DFT results

[rVV10] 2H-VSe₂ in P6₃/mmc, 2D form, 1L: mean distance to the nearest neighbour = 2.531 Å, height between the outermost atoms = 3.229 Å, lattice constant a = 3.376 Å